According to rev-vdW-DF2, CH3CCH adsorbed on Si-terminated CoSi2(111) (remark: this method missed its lab check on binding energies) has a harmonic free energy of adsorption at 10 Pa (200 °C) of -0.99 eV, a harmonic free energy of adsorption at 10 Pa (300 °C) of -0.71 eV and a harmonic free energy of adsorption at 10 Pa (400 °C) of -0.44 eV.

At the PBEsol on r2SCAN geometries level, vanadium on a silver site at a coherent twin boundary (CTB) on (111) in Ag (Fm-3m, cubic) (remark: not checked against measurements) shows a segregation energy (on the site nearest the fault plane, negative if bound) of 0.028 eV and a segregation energy (on the lowest site near the fault, negative if bound) of 0.011 eV.

At the rev-vdW-DF2//r2SCAN+rVV10 level, hexafluorobutadiene adsorbed on bare Si0.5Ge0.5(100), with buckled dimers (p(2×2)) (coverage 0.82 per nm², intact) (remark: the same calculation in r2SCAN+rVV10 missed its lab check; one random arrangement of the alloy) shows an adsorption energy (negative if bound) of -2.20 eV.

According to r2SCAN+rVV10, polar orthorhombic (Pca21) ZrO2 with Ge on 6.25% of the cation sites (clamped to the polar phase's (001) plane at -1% biaxial strain, in its own lowest orientation, one quasi-random Zr30Ge2O64 cell) (remark: not checked against measurements) has a computed band gap (counting any defect levels) of 4.27 eV.

At the DFT-r2SCAN level, an O atom (bonded to 3 In and 1 Ga; 3.68 Å from the defect) at an O vacancy holding two H (charge 0; as two H on metals; the missing O was bonded to 2 In, 1 Ga and 1 Zn; nearest metals Ga at 2.0 Å, In at 2.4 Å, Zn at 2.4 Å, In at 2.5 Å and In at 3.2 Å) in amorphous In-Ga-Zn-O (In:Ga:Zn = 4:1:1) (remark: such values missed their lab check; a learned potential made the glass) shows a quadrupole coupling C_Q of ¹⁷O of 3.99 MHz and a field-gradient asymmetry η of 0.39.

According to a mean-field microkinetic model on rev-vdW-DF2 (worse than guessing on published processes), Ru deposition on an Ru(0001) substrate by thermal ALD with sequential exposures to Ru(CO)$_5$ and then O$_2$ (doses: 10 Pa for 2 s then 100 Pa for 10 s, with 5 s purges) (remark: this model missed its lab check; the model has no sink for the precursor's carbon, so any that stays limits growth; rests on which adsorbates are assumed to crowd each other; the precursor may go on decomposing, so the real window may end far lower; the film may be impure) has a lowest temperature of the ALD window (scanned from 50 to 400 °C) of 50 °C.

According to a collision-limit estimate on r2SCAN-D4//PBE0-D3(BJ), the gas-phase reaction Ba(Me-amd)2 → Ba(Me-amd) + Me-amd (Me-amd: N,N'-dimethylacetamidinato) (remark: not checked against measurements) has a log10 of an upper bound on the high-pressure rate constant in s⁻¹ (200 °C) of -19.4, a log10 of an upper bound on the high-pressure rate constant in s⁻¹ (300 °C) of -12.6 and a log10 of an upper bound on the high-pressure rate constant in s⁻¹ (400 °C) of -7.8.

At the harmonic transition-state theory on optB88-vdW//rev-vdW-DF2 level, the dissociation step *CF$_3$C(O)O → *CF$_3$ + *CO$_2$ on the (111) facet of Rh (remark: the same calculation in rev-vdW-DF2 missed its lab check on barriers) shows a log10 of the forward rate constant in s⁻¹ (200 °C) of -5.9, a log10 of the forward rate constant in s⁻¹ (300 °C) of -2.6, a log10 of the forward rate constant in s⁻¹ (400 °C) of -0.2 and a log10 of the backward rate constant in s⁻¹ (300 °C, per site at unit coverages) of -5.2.

According to harmonic transition-state theory on RPBE//rev-vdW-DF2, the reaction TiI4* + SiCl3* → TiI3* + SiCl3I* on Si-terminated C49-TiSi2(021) (axes a < c < b) (remark: the surface itself rearranges; close to its periodic image, so may depend on the cell's size; further bonds break past the saddle) has a log10 of the forward rate constant in s⁻¹ (200 °C, per site at unit coverages) of 2.0, a log10 of the forward rate constant in s⁻¹ (300 °C, per site at unit coverages) of 3.8 and a log10 of the forward rate constant in s⁻¹ (400 °C, per site at unit coverages) of 5.2.

According to ωB97M-V//ωB97X-D3(BJ), the removal of H$_2$O from gaseous BCl$_2$(OH$_2$) to leave BCl$_2$ (remark: not checked against measurements) has a bond dissociation energy at 0 K of 0.33 eV.

At the scalar-relativistic LDA level, a pair of neutral Mn and Y atoms in vacuum (lowest electronic state found, spin-unrestricted) (remark: unlike r2SCAN's) shows a net number of unpaired spins (0.3 Å apart) of 2, a net number of unpaired spins (0.35 Å apart) of 0.00, a net number of unpaired spins (0.45 Å apart) of 2, a net number of unpaired spins (0.5 Å apart) of 0.00 and a net number of unpaired spins (1.5 Å apart) of 0.00.

At the r2SCAN+rVV10 level, TiO$_2$ (anatase) ((001) film clamped to the lattice of LaNiO3, space group I41/amd, the ideal anatase cell's axes a ≤ b) (remark: this method missed its lab check; r2SCAN+rVV10 missed a lab check of how strain shifts anatase's soft mode) shows a soft-mode frequency along a of 219 cm-1, a soft-mode frequency along b of 219 cm-1, a soft-mode frequency along c of 346 cm-1, a soft-mode share of the ionic permittivity along a of 0.89, a soft-mode share of the ionic permittivity along b of 0.89 and a soft-mode share of the ionic permittivity along c of 1.

According to DFT-HSE06, Sn substituting for Si in quartz (SiO$_2$) (P3$_2$21, trigonal) (charge -1, spin 1/2, about C1 symmetry, nucleus: O with 2 Si at 1.60 to 1.64 Å, 3.31 Å from the atom with the most spin) (remark: a lower, rearranged state exists) has a principal ¹⁷O hyperfine value (smallest in size) of -14.8 MHz, a principal ¹⁷O hyperfine value (middle in size) of -14.9 MHz, a principal ¹⁷O hyperfine value (largest in size) of -18.6 MHz and a core-polarization part of the isotropic ¹⁷O hyperfine coupling of 0.51 MHz.

According to ωB97M-V//ωB97X-D3(BJ), gas-phase fragmentation of the WFCl$_3$⁻ anion to WCl$_3$⁻ and atomic fluorine (remark: not checked against measurements) has a dissociation energy at 0 K of 5.54 eV.

At the r2SCAN+rVV10//rev-vdW-DF2 level, AlHF$_2$* → AlHF* + F* on Ir(111) (remark: the same calculation in rev-vdW-DF2 missed its lab check; a bond is so stretched that an adsorbate may be little more than its pieces; the barrier may be too low, as DFT didn't follow the whole path; the barrier may be far too high, as the path may not begin at the reactant's lowest pose) shows an activation barrier from the adsorbed reactant of 2.68 eV.

According to r2SCAN with HSE06 band edges, As substituting for Cu in cuprite (Cu$_2$O) (remark: a charge may not be stable; a further charge may be stable) has a lowest stable charge of -2 e.

At the transition-state theory on r2SCAN+rVV10 level, one Kr atom in hydrogenated a-SiCN containing 39 atom % H (Si$_{36}$N$_{22}$C$_{28}$H$_{54}$ supercell) (at one cell's bottleneck, centred 1.34 Å from the nearest atom of the undisturbed glass, closest contact Kr to H 2.40 Å) (remark: not checked against measurements; the glass is a bond-switching model; uncertain by an order of magnitude or more; a real film may be far more permeable) shows a log10 of the permeability in mol/(m s Pa) (that cell's, dilute gas, 25 °C) of -52.8, a log10 of the permeability in mol/(m s Pa) (that cell's, dilute gas, 200 °C) of -38.6 and a log10 of the permeability in mol/(m s Pa) (that cell's, dilute gas, 400 °C) of -31.4.

According to r2SCAN+rVV10, sphalerite-type Al$_{0.67}$Sc$_{0.33}$N with Lu occupying 8.33% of the cation sublattice (stress-free, one quasi-random Al28Sc16Lu4N48 cell) has an effective coordination number of N of 3.8 and a mean bond length of N of 1.972 Å.

At the rev-vdW-DF2 level, single Nb atom on freestanding pristine monolayer 1H-NbS$_2$ (at the transition state for passing through) shows a deformation energy of the sheet of 5.76 eV.

According to scalar-relativistic r2SCAN, an isolated pair of neutral C and Br atoms (lowest electronic state found) has a highest occupied orbital energy (0.4 Å apart) of -3.30 eV, a highest occupied orbital energy (0.45 Å apart) of -3.15 eV, a highest occupied orbital energy (0.5 Å apart) of -2.99 eV, a highest occupied orbital energy (0.6 Å apart) of -3.10 eV, a highest occupied orbital energy (0.7 Å apart) of -3.48 eV and a highest occupied orbital energy (0.8 Å apart) of -3.39 eV.

According to ωB97M-V/C-PCM//B3LYP-D4, the wet-etch step in which aqueous HF$_2$⁻ breaks the Si-H bond of the silicon model cluster SiH(SiH$_3$)$_2$-H (no further explicit waters, etchant at 1 mol/L, associative path) (remark: this method missed its lab check; with so few waters the separated reactants lie too high, so the etchant seems too reactive) has a Gibbs energy of the reactant complex relative to the separated reactants (25 °C) of 24.7 kJ/mol, a Gibbs energy of the first transition state relative to the separated reactants (Si-F forms, 25 °C) of 77.4 kJ/mol, a Gibbs energy of the intermediate relative to the separated reactants (adduct, 25 °C) of 50.7 kJ/mol, a Gibbs energy of the second transition state relative to the separated reactants (Si-H breaks and H transfer, 25 °C) of 66.7 kJ/mol and a Gibbs energy of the product complex relative to the separated reactants (25 °C) of -61.6 kJ/mol.

According to HSE06 on r2SCAN geometries, an O atom (bonded to 1 In, 2 Ga and 1 Zn at 1.85 to 2.32 Å) in amorphous In-Ga-Zn-O (In:Ga:Zn = 4:2:3) (defect-free, quenched sample 1) (remark: such values missed their lab check; a learned potential made the glass) has a quadrupole coupling C_Q of ¹⁷O of 4.00 MHz.

According to DFT-r2SCAN, missing O atom near the interface of amorphous SiO$_2$ with amorphous InGaZnO$_4$, atomistic model 2 (6.6 Å into the amorphous InGaZnO4 from interface 1, total charge +1, reaction: H in the O vacancy → the vacancy + H on a nearby anion) (remark: one path at one site in one model; the products have a lower arrangement; not checked against measurements) has a reverse barrier of 1.04 eV and a reaction energy (final less initial state) of 0.35 eV.

At the rev-vdW-DF2//r2SCAN+rVV10 level, the reaction HfCp(NMe2)3 → Hf(C5H5)(NMe2)2* + NMe2* (HfCp(NMe2)3 = (cyclopentadienyl)tris(dimethylamido)hafnium) at a full inhibitor layer of CF3COOH (bound by CF3COOH → C2O2F3* + ½ H2; 6.1 per nm²) on clean copper (111) surface (1.48 nm² cell) (remark: not checked against measurements; a lower path may exist; from a constrained structure, not a true saddle; the adsorbed precursor is ionized, so this holds only at about one per cell; the inhibitors move aside, over an unknown barrier) shows an activation barrier (from the adsorbed state) of 6.39 eV.